Computed values

BaSbO2Cl (space group Cmcm) by r²SCAN+rVV10 -> theoretical density 5.26 g cm⁻³, ΔE vs. competing phases -60 meV per atom, cohesion energy 4.77 eV atom⁻¹